Calculated properties

MnCo4Ga3 in R-3m, neutral Mn vacancy, 32-atom cell by r2SCAN → average displacement of first-nearest-neighbor atoms away from the defect site -0.063 Å, maximum host-atom displacement Δr_max 0.179 Å
RbMgCrF6 in P312 by TASK → highest spin magnetic moment among all atomic sites 3.014 Bohr magnetons
cubic LaMn7O12, neutral O vacancy (VO), 40-atom supercell, elemental reference states by r2SCAN+rVV10 (remark: doubtful: it includes the strain energy of another functional's geometry) → defect formation energy 4.44 eV
In6Al2N5P3 in P1, Co substitutional on Al (CoAl) (next to 1 N), 1 in every 4 substituted by HSE06 (remark: doubtful: the average over energy may be far from the value at the Fermi level itself, and can even change the other way) → average DOS within approximately ±0.4 eV of the Fermi level 0.022 states/eV per atom
TiNiGe half-Heusler(110) surface, t_film = 5.9 Å by r2SCAN → work function φ 4.27 eV
MgPt5Al2(100) surface in I4/mmm, t_film = 10.0 Å by r2SCAN → work function φ 4.76 eV
Na2CdSnBr6 in R3, Bi substitutional on Sn (BiSn), 1 in every 4 substituted by HSE06 → theoretical widest gap in the density of states around EF 2.505 eV, theoretical ε(lowest unoccupied) − ε(highest occupied) 0.000 eV
FeRh2Co in I-4m2 by LDA → average DOS within approximately ±0.2 eV of the Fermi level 1.482 states/eV per atom, avg. Fermi velocity vF 2.633 10⁵ m/s, spin polarisation in the vicinity of the Fermi level 9.47 %, highest spin magnetic moment among all atomic sites 2.308 Bohr magnetons